Computed values

| formula | case | theory | remark | result |
|---|---|---|---|---|
| isolated Cl⁰–Hg⁰ atom pair | lowest-energy spin-unrestricted solution found | scalar-relativistic r²SCAN | - | difference between the numbers of majority- and minority-spin electrons at 1.3 Å 1; difference between the numbers of majority- and minority-spin electrons at 1.4 Å 1; difference between the numbers of majority- and minority-spin electrons at 1.5 Å 1; difference between the numbers of majority- and minority-spin electrons at 1.6 Å 1; difference between the numbers of majority- and minority-spin electrons at 1.8 Å 1; difference between the numbers of majority- and minority-spin electrons at 2 Å 1 |
| gas-phase reaction CHBr3 → CBr3 + H | - | a collision-limit estimate on CCSD(T)//PBE0-D3(BJ) | not checked against measurements | log10 of an upper bound on the high-pressure rate constant in s⁻¹ at 200 °C -26.4; log10 of an upper bound on the high-pressure rate constant in s⁻¹ at 300 °C -18.8; log10 of an upper bound on the high-pressure rate constant in s⁻¹ at 400 °C -13.5 |